DFT results

Compound; Space group; Functional; Remark; Result
CaBi2PuO8; No. 65; DFT (r2SCAN); -; total DOS at the Fermi energy calculated with SOC 0.07 per eV per atom
Mg2Ag3Ga3; No. 47; DFT (r2SCAN); -; "volume-normalised absorption cross-section of a small spherical particle in water over 400–700 nm 10 μm²/μm³; volume-normalised absorption cross-section of a small spherical particle in water over 700–1350 nm 2.0 μm²/μm³"
Nb4FeCo; No. 97; DFT (r2SCAN); -; maximum spin moment within an atomic sphere 1.96 Bohr magnetons
Ni3InSn5; C2/m; DFT (r2SCAN); -; "nearest-neighbour Ni–Sn distance 2.47 Å; nearest-neighbour Ni–In distance 2.50 Å"
C2H6TeI2; C2/c; r²SCAN+rVV10; -; theoretical direct band gap with SOC 1.74 eV
Bi6ZnO7(PO4)2; C2; r²SCAN shifted to the HSE06 gap; -; "refractive index n for 589 nm light polarised nearly normal to the b–c plane 2.13; n_b(589 nm) 2.19; refractive index at 589 nm at 7° to the c axis 2.19"
ScHf4In5; No. 123; DFT (r2SCAN); metallic, and in good metals electrons carry most of the heat; "Pugh's ratio B/G 1.73; longitudinal speed of sound 4.12 km s⁻¹; transverse elastic wave velocity v_t 2.36 km s⁻¹; average speed of sound 2.62 km s⁻¹; Debye temperature θ_D 280 K; minimum phonon thermal conductivity 0.64 W/(m·K)"
L10 NiCu; -; DFT (r2SCAN); -; total magnetic moment per atom 0.18 μB/atom
ZrAuIn; No. 186; DFT (r2SCAN); -; E_f -0.54 eV/atom
Ti2VZnC; No. 123; r²SCAN+SOC; -; "μ_orb of V (spins ∥ a) -0.021 Bohr magnetons; V orbital magnetic moment (spin quantization axis along b) -0.018 Bohr magnetons"
Sr3Zn2; No. 127; DFT (r2SCAN); -; theoretical band-gap energy 0.00 eV
MnTi3S8; No. 166; r²SCAN+rVV10; -; "average Mn Bader charge 1.33 e; average Ti Bader charge 1.86 e; average S Bader charge -0.86 e"
LaRuGe2; No. 62; DFT (r2SCAN); -; "R(450 nm) 45 %; R(550 nm) 47 %; R(633 nm) 51 %; R(650 nm) 51 %"
LiGdAuAl; F-43m; DFT (r2SCAN); -; avg. spin mag. moment per Gd (own + induced) 7.07 Bohr magnetons
Bi2CmTiNbO9; No. 4; DFT (r2SCAN); -; magnitude of the Cm spin magnetic moment with spin-orbit coupling 6.21 Bohr magnetons
Y3Mg3Rh2Ag; No. 189; DFT (r2SCAN); -; "volume-normalised absorption cross-section of a small spherical particle in water over 400–700 nm 18 μm²/μm³; volume-normalised absorption cross-section of a small spherical particle in water over 700–1350 nm 5.1 μm²/μm³"
Mg30ZnTiO32; No. 123; r²SCAN+U; -; E_f -2.98 eV/atom
Nb2Cr3B4; P21/c; DFT (r2SCAN); -; compression modulus 294 GPa
Ni3PtSi4; No. 25; DFT (r2SCAN); -; "modulus of rigidity 80.0 GPa; modulus of elasticity in tension 210 GPa; Poisson's coefficient ν 0.31; calculated density 8.24 g/cm3; bulk modulus 180 GPa; elastic anisotropy index Aᵁ 2.9"
La2Ni3Zn2; No. 12; DFT (r2SCAN); -; "EFG V_zz (La) 8.94 ×10²¹ V/m²; η_Q(La) 0.06; magnitude of the La quadrupole coupling constant 44.5 MHz; highest nuclear quadrupole resonance frequency of lanthanum 9.54 MHz; EFG V_zz (Zn) 4.56 ×10²¹ V/m²; η_Q(Zn) 0.81"
LiV4OF11; No. 1; r²SCAN+U; -; "occupation n_3d per V atom 3.0; occupied V 3d band center relative to the valence band maximum -2.97 eV; occupation n_2p per O atom 4.9; occupied O 2p band center relative to the valence band maximum -3.94 eV; occupation n_2p per F atom 5.6; occupied F 2p band center relative to the valence band maximum -5.84 eV"
UPb3; Pm-3m; DFT (r2SCAN); -; "occupation n_6d per U atom 2.5; uranium 6d band centre (filled states only, Fermi level at zero) -3.04 eV; occupation n_5f per U atom 3.1; uranium 5f band centre (filled states only, Fermi level at zero) -1.02 eV; occupation n_6s per Pb atom 1.6; lead 6s band centre (filled states only, Fermi level at zero) -8.60 eV"
Dy2GeAt2; No. 166; r²SCAN+rVV10; -; "basal-plane hole effective mass 0.48 m_0; m*_h,∥c 4.2 m_0"
VPt9Sn2; No. 123; DFT (r2SCAN); -; "spontaneous magnetization 0.080 T; spin polarization at E_F 23 %"
NaLiB4O7; Fdd2; DFT (r2SCAN); -; E_f -2.57 eV/atom
K2CaMgBr6; No. 14; r²SCAN+rVV10; -; theoretical band-gap energy 5.20 eV
Ti4IrGa; No. 12; DFT (r2SCAN); -; "average Ti Bader charge 0.81 e; average Ir Bader charge -2.07 e; average Ga Bader charge -1.05 e"
La3CuAg2In3; P-62m; DFT (r2SCAN); -; "R(450 nm) 50 %; R(550 nm) 58 %; R(633 nm) 58 %; R(650 nm) 59 %"
ordered Hf0.5Zr0.5B2; No. 191; DFT (r2SCAN); -; "absorptive part of the interband relative permittivity at 3 eV 14; absorptive part of the interband relative permittivity at 5 eV 8.0"
Bi2SeCl2; C2/m; r²SCAN+rVV10; -; "nearest-neighbour Bi–Cl distance 2.73 Å; nearest-neighbour Bi–Se distance 2.79 Å"
SrIrPdGa2; I-4m2; DFT (r2SCAN); -; ρ × λ (worst axis) 19.2 ×10⁻¹⁶ Ω m²
La2CuN; No. 63; DFT (r2SCAN); -; "R(450 nm) 38 %; R(550 nm) 39 %; R(633 nm) 41 %; R(650 nm) 41 %"